Computed values

r2SCAN meta-GGA gives TaN (P6̄m2) (WC-type structure, in uniaxial strain normal to (10-10), lateral lattice held) a length of the most stretched Ta–N bond at 15% tensile strain of 2.477 angstrom, a length of the most stretched Ta–N bond at 18% tensile strain of 2.559 angstrom, a length of the most stretched Ta–N bond at 21% tensile strain of 2.652 angstrom and a length of the most stretched Ta–N bond at 24% tensile strain of 2.772 angstrom.